rev-vdW-DF2 gives the band of the symmetric Hf-O stretch of OH bonded to two Hf (mixed with the bend of OH bonded to two Hf; one mode per cell) at the reacting site after the step OH* + MeSO3H → O3SMe* + H2O on hydroxylated monoclinic HfO2(-111) with terminal and bridging OH densities of 2.3 and 2.3 nm⁻² respectively (slab model with a cell area of 1.3 nm²) (remark: such values missed their lab check in r2SCAN+rVV10; the product may have lower forms; less sure, as it couples to atoms that were held) a harmonic frequency ω of 437 1/cm.
PBEsol predicts that the band of the Ir-O stretch of O bonded to Ir and Mo (2 modes per cell) at the reacting site after the step MoO2Cl2 → MoO2Cl* + Cl* on clean Ir(111) (slab model with a cell area of 1.0 nm²) (remark: such values missed their lab check in r2SCAN+rVV10; the product may have lower forms) has a harmonic freq. (intensity-weighted avg.) of 378 1/cm.
PBEsol gives the band of the symmetric C-H stretch of CH3 bonded to Si (3 modes per cell) at the reacting site before the step O-SiMe3* + AlMe3 → O-AlMe2* + SiMe4 (earlier: SiMe3(NMe2) binds at O-H and loses NMe2 as HNMe2) on Q³ α-cristobalite SiO2(101) surface (4.9 SiOH nm⁻²) (slab model with a cell area of 1.6 nm²) (remark: such values missed their lab check in r2SCAN+rVV10) a harmonic freq. (intensity-weighted avg.) of 2945 1/cm.
r2SCAN+rVV10 predicts that the band of the rock of CH3 bonded to Si (mixed with the torsion of OH bonded to Si; the 3rd highest in wavenumber of 3 such; 3 modes per cell) at the reacting site after the step O-H* + SiMe3(NMe2) → O-SiMe3* + HNMe2 on β-Si3N4(0001) surface terminated with 6.0 OH and 6.0 NH per nm² (slab model with a cell area of 1.5 nm²) (remark: such values missed their lab check in r2SCAN+rVV10; the product may have lower forms; less sure, as it couples to atoms that were held) has a harmonic freq. (intensity-weighted avg.) of 674 1/cm and a harmonic frequency of the deuterated isotopologue (D replacing H) of 510 1/cm.
PBEsol predicts that the band of the bend of SiH bonded to two Ge and Si (mixed with the twist of SiH2 bonded to C and Si; 3 modes per cell) at the reacting site after the step SiH3CH3(g) → SiH2CH3* + H* (at the two atoms of one dimer (bare Si and bare Si)) on clean Si0.5Ge0.5(001)-2×1 (slab model with a cell area of 2.5 nm²) (remark: the product may have lower forms) has a harmonic freq. (intensity-weighted avg.) of 576 1/cm.
rev-vdW-DF2 predicts that the band of the bend of OH bonded to two Zn (the lower in wavenumber of 2 such; one mode per cell) at the reacting site before the step O-H* + O-AlCl2* → (O)2AlCl* + HCl (earlier: AlCl3 monomer binds at O-H and loses Cl as HCl) on amorphous InGaZnO4 with a surface OH density of 6.9 nm⁻² (slab model with a cell area of 1.2 nm²) (remark: such values missed their lab check in r2SCAN+rVV10; one small patch, and a learned potential made the glass; other bonds also changed, which the equation doesn't show) has a harmonic frequency ω of 731 1/cm.
PBEsol at r2SCAN's lattice predicts that an aluminum substitutional on zinc paired with a zinc vacancy in wurtzite zinc oxide in P6_3mc, no. 186 (charge -1, C1 symmetry, local vibrational mode: the 2nd highest of 7 found about its light atoms, mainly a stretch of O-Al) (remark: its lab check passed, but had no case like this; the defect has a further local mode, which wasn't calculated) has a harmonic frequency ω of 655 1/cm.
r2SCAN gives an aluminum substitutional on silicon paired with a boron substitutional on silicon in zinc blende silicon carbide (3C polytype, charge -1, Cs symmetry, local vibrational mode: the highest of 2, mainly a stretch of C-B, in a phonon gap) (remark: its lab check passed, but had no case like this) a harmonic frequency ω of 701 1/cm, a mode wavenumber in the harmonic approximation (defect B as B-10 rather than B-11) of 707 1/cm and an ω_harm (one ¹²C → ¹³C, 1.73 Å from defect B) of 685 1/cm.
rev-vdW-DF2 gives the band of the bend of SnH bonded to three Si (2 modes per cell) at the reacting site before the step H* + H* → H2(g) (at the two atoms of one dimer (Si-H and Sn-H)) on otherwise bare Si(001)-2×1 (slab model with a cell area of 2.4 nm²) a harmonic freq. (intensity-weighted avg.) of 433 1/cm.
r2SCAN+rVV10 predicts that the band of the W-O stretch of O bonded to Hf and three W (the 2nd highest in wavenumber of 3 such; one mode per cell) at the reacting site after the step HfCl4 → HfCl3* + Cl* on W(110) bearing 0.5 ML O at threefold hollow sites in a (2×1) arrangement (slab model with a cell area of 1.1 nm²) (remark: such values missed their lab check in r2SCAN+rVV10; the product may have lower forms) has a harmonic frequency ω of 524 1/cm.
rev-vdW-DF2 predicts that the band of the torsion of CH3 bonded to Si (mixed with the skeletal bend at OH bonded to two Al; skeletal bend at Al bonded to six O; 4 modes per cell) at the reacting site before the step O-SiMe3* + Al2Me6 → O-Al2Me5* + SiMe4 (earlier: SiMe3(NMe2) binds at O-H and loses NMe2 as HNMe2) on hydroxylated α-Al2O3(0001) slab bearing 15.3 bridging OH per square nanometer of surface (slab model with a cell area of 1.4 nm²) (remark: such values missed their lab check in r2SCAN+rVV10; less sure, as it couples to atoms that were held) has a harmonic freq. (intensity-weighted avg.) of 332 1/cm.
r2SCAN+rVV10 predicts that the band of the bend of NH bonded to two Mo and N (the lower in wavenumber of 2 such; one mode per cell) at the reacting site after the step N2H4 → NHNH2* + H* (N2H4 dissociates at a bond to H) on clean Mo(110) (slab model with a cell area of 1.1 nm²) (remark: such values missed their lab check in r2SCAN+rVV10; the product may have lower forms) has a harmonic frequency ω of 691 1/cm and a harmonic frequency of the deuterated isotopologue (D replacing H) of 525 1/cm.
r2SCAN+rVV10 predicts that the band of the antisymmetric N-C stretch of CH3 bonded to N (mixed with the rock of CH3 bonded to N; the 3rd highest in wavenumber of 3 such; 2 modes per cell) at the reacting site after the step Ti(NMe2)4 → Ti(NMe2)3* + NMe2* on clean Ru(0001) (slab model with a cell area of 1.0 nm²) (remark: such values missed their lab check in r2SCAN+rVV10; the product may have lower forms) has a harmonic freq. (intensity-weighted avg.) of 1037 1/cm.
PBEsol predicts that the band of the umbrella of CH3 bonded to Si (3 modes per cell) at the reacting site after the step S-H* + SiMe3(NMe2) → S-SiMe3* + HNMe2 on SH/H-terminated Ge(100)-(2×1) (one of each per dimer, all SH on the same side of the dimer row) (slab model with a cell area of 1.3 nm²) (remark: the product may have lower forms) has a harmonic freq. (intensity-weighted avg.) of 1205 1/cm.
HSE06 at r2SCAN's lattice gives C on O's site next to Ti on Hf's site in HfZrO4 in Pc (polar orthorhombic phase, Hf and Zr in alternate (001) planes, charge -2, at a 4-fold site of O, C1 symmetry, local vibrational mode: the only one, mainly a stretch of Ti-C) (remark: its lab check passed, but had no case like this) a harmonic frequency ω of 898 1/cm.
PBEsol at r2SCAN's lattice gives a native oxygen interstitial in magnesium oxide (MgO) in Fm-3m, no. 225 (charge 0, D3d symmetry, local vibrational mode: the only one, mainly a stretch of O-O) (remark: its lab check passed, but had no case like this) a harmonic frequency ω of 1088 1/cm.
r2SCAN gives an aluminum substitutional on zinc paired with a zinc vacancy in zinc blende ZnS in F-43m, no. 216 (charge -1, Cs symmetry, local vibrational mode: the 2nd highest of 5 found about its light atoms) (remark: the defect has a further local mode, which wasn't calculated) a harmonic frequency ω of 416 1/cm and an ω_harm (64-site cell, 1 k-point) of 416 1/cm.
RPBE at r2SCAN's lattice gives a zirconium substitutional on aluminum paired with a native nitrogen interstitial in w-aluminum nitride (charge +1, C1 but nearly Cs symmetry, local vibrational mode: the only one, mainly a stretch of N-N) (remark: the structure changed as it relaxed) a harmonic frequency ω of 1262 1/cm.
RPBE at r2SCAN's lattice gives a silver substitutional on cadmium paired with an interstitial hydrogen atom in zinc blende cadmium telluride (charge 0, C3v symmetry, local vibrational mode: the highest of 2, mainly a stretch of Te-H) an ω_harm (64-site cell, 1 k-point) of 1727 1/cm.
r2SCAN predicts that a silicon substitutional on germanium paired with a silicon substitutional on germanium in α-quartz germanium dioxide (charge 0, C1 symmetry, local vibrational mode: the 16th highest of 16, in a phonon gap) (remark: its lab check passed, but had no case like this) has a harmonic frequency ω of 367 1/cm and a harmonic vibrational frequency ω after ²⁸Si-to-³⁰Si isotopic substitution of the defect's two Si atoms of 365 1/cm.
PBEsol at r2SCAN's lattice gives Al on Y's site next to N on O's site in cubic Y2O3 in Ia-3 (charge +2, C1 symmetry, local vibrational mode: the 3rd highest of 5, shared by the defect's Al and N) (remark: its lab check passed, but had no case like this) a harmonic frequency ω of 660 1/cm.
HSE06 at r2SCAN's lattice predicts that a beryllium substitutional on gallium paired with gallium on the antimony site in zinc blende gallium antimonide in F-43m, no. 216 (charge -1, C3v symmetry, local vibrational mode: the 2nd highest of 2 found about its light atoms) has an ω_harm (64-site cell, 1 k-point) of 254 1/cm.
HSE06 at r2SCAN's lattice gives a silicon substitutional on gallium paired with a gallium vacancy in alpha-gallium nitride (charge 0, C1 symmetry, local vibrational mode: the highest of 7, mainly a stretch of N-Si) (remark: the ground state's spin is unsure) a harmonic frequency ω of 930 1/cm.
HSE06 at r2SCAN's lattice gives a nitrogen substitutional on phosphorus paired with phosphorus on the indium site in zinc blende indium phosphide (charge 0, C3v symmetry, local vibrational mode: the 3rd highest of 7 found about its light atoms) (remark: further local modes may be missing) an ω_harm (64-site cell, 1 k-point) of 375 1/cm.
HSE06 at r2SCAN's lattice predicts that a carbon substitutional on arsenic paired with an oxygen substitutional on arsenic in cubic aluminum arsenide (charge 0, Cs symmetry, local vibrational mode: the highest of 12 found about its light atoms, mainly a stretch of Al-C) (remark: further local modes may be missing) has an ω_harm (64-site cell, 1 k-point) of 690 1/cm.
r2SCAN gives a beryllium substitutional on gallium paired with an arsenic vacancy in ZB gallium arsenide (charge 0, Cs symmetry, local vibrational mode: the 3rd highest of 3) a harmonic frequency ω of 303 1/cm and an ω_harm (64-site cell, 1 k-point) of 304 1/cm.